Calculated properties

Compound & Symmetry & Method & Result \\
\hline
RbNa2B6O10Br & Pnma & r2SCAN & 4p orbital population per Br atom (occupied states) 5.7; occupied Br 4p band center relative to the valence band maximum -0.15 eV \\
La8AuSn2 & C2/m & r2SCAN & L* 80; CIELAB red-green coordinate a* 1; b* (CIELAB color) 3; CIELAB chroma 3 \\
monoclinic thallium gold fluoride Tl$_{2}$AuF$_{8}$ & C2/m & r2SCAN & m$_{e}$* 0.44 m0 \\
orthorhombic vanadium telluride VTe$_{5}$ & Cmcm & r2SCAN+rVV10 & enthalpy of formation -0.20 eV atom⁻¹ \\
orthorhombic strontium copper manganese selenide SrCuMnSe$_{3}$ & Cmcm & r2SCAN & Fermi-level density of states 0.45 per eV per atom \\
triclinic ClCuGaI$_{3}$ & P1 & r2SCAN+rVV10 & m$_{e}$* 0.97 m0 \\
C10H19NO6 & P1 & r2SCAN+rVV10 & 2p orbital population per C atom (occupied states) 2.7; occupied C 2p band center relative to the valence band maximum -5.49 eV; 1s orbital population per H atom (occupied states) 0.7; occupied H 1s band center relative to the valence band maximum -5.54 eV; 2p orbital population per O atom (occupied states) 4.7; occupied O 2p band center relative to the valence band maximum -3.82 eV \\
Hf2Nb4C3S3 & C2/c & r2SCAN & N_5d(E$_{F}$) of Hf in states/(eV·Hf atom) 0.27; N_4d(E$_{F}$) of Nb in states/(eV·Nb atom) 0.57; N_2p(E$_{F}$) of C in states/(eV·C atom) 0.067; N_3p(E$_{F}$) of S in states/(eV·S atom) 0.084 \\
orthorhombic copper germanide Cu$_{4}$Ge & Imma & r2SCAN & average net Bader charge per Cu atom 0.02 e; average net Bader charge per Ge atom -0.09 e \\
Rb2SnSeS2 & C2/m & r2SCAN+rVV10 & shortest Sn–S distance 2.34 Å; shortest Sn–Se distance 2.46 Å; shortest Rb–S distance 3.21 Å \\
Sr4SiAs4 & P-43n & r2SCAN+rVV10 & energy offset between the first and second valence bands 0.00 eV \\
YPd2CuAl4 & R-3m & r2SCAN & ω$_{p}$ 5.24 eV; Fermi velocity v$_{F}$ (rms) 7.31 ×10⁵ m/s; ρ$_{0λ}$ product 13.8 ×10⁻¹⁶ Ω m²; smallest intraband plasma frequency 3.29 eV; maximum plasma frequency 5.99 eV; resistivity–mean free path product along the best axis 10.9 ×10⁻¹⁶ Ω m² \\
orthorhombic In$_{2}$MoO$_{8}$Te & Cmmm & r2SCAN & modulus of rigidity (G) 82.3 GPa; Young's modulus (Y) 206 GPa; Poisson's ratio σ 0.25; density ρ 6.50 g/cm3; bulk modulus B 134 GPa; universal anisotropy index (5G_V/G$_{R}$ + K$_{V}$/K$_{R}$ − 6) 2.3 \\
ZrNbW14 & Cmmm & r2SCAN & N(E$_{F}$) including spin-orbit coupling 0.35 per eV per atom; E$_{coh}$ with spin-orbit coupling 7.38 eV atom⁻¹ \\
cubic sodium silver bromide Na$_{6}$AgBr$_{8}$ & Fm-3m & r2SCAN+rVV10 & reflectivity (450 nm) 8 %; reflectivity (550 nm) 4 %; reflectivity (633 nm) 7 %; reflectivity (650 nm) 8 % \\
tetragonal IrPd$_{3}$Al$_{4}$ intermetallic & P4/mmm & r2SCAN & 5d orbital population per Ir atom (occupied states) 8.2; occupied Ir 5d band centre relative to E$_{F}$ -3.81 eV; 4d orbital population per Pd atom (occupied states) 9.4; occupied Pd 4d band centre relative to E$_{F}$ -4.21 eV; 3p orbital population per Al atom (occupied states) 2.2; occupied Al 3p band centre relative to E$_{F}$ -4.68 eV \\